Calculated properties

According to r²SCAN+rVV10, Ba2PCl in R-3m, rhombohedral has a net magnetic moment μ of 0.00 μB per atom.
At the r²SCAN level, MgMnO4 in P-1, triclinic shows a net magnetic moment μ of 0.17 μB per atom.
At the r²SCAN+rVV10 level, Ca2La3Si3 in P63/mcm, hexagonal shows a net magnetic moment μ of 0.00 μB per atom.
According to r²SCAN, Zr8W16O63Te in R3, rhombohedral has a net magnetic moment μ of 0.00 μB per atom.
At the r²SCAN level, Lu8Zr7N6 in R3m, rhombohedral (remark: the magnetic order is undecided) shows a net magnetic moment μ of 0.03 μB per atom.
At the r²SCAN level, SrAg4PbBi2Cr16O56 in I4, tetragonal shows a net magnetic moment μ of 0.00 μB per atom.
According to r²SCAN+rVV10, Ta4Mo2Re2O23 in R32, rhombohedral has a net magnetic moment μ of 0.00 μB per atom.
At the r²SCAN level, Ba5O4Te in Cmmm, orthorhombic shows a net magnetic moment μ of 0.00 μB per atom.
According to r²SCAN+U, RbSrBiF6 in Cm has a net magnetic moment μ of 0.00 μB per atom.
According to r²SCAN, Bi8Ge3O18 in P1, triclinic has a net magnetic moment μ of 0.00 μB per atom.
At the r²SCAN level, Sc5Zr2N9 in P4/mmm, tetragonal shows a net magnetic moment μ of 0.00 μB per atom.
At the r²SCAN+rVV10 level, PbLa3Sb4S12 in P1, triclinic shows a net magnetic moment μ of 0.00 μB per atom.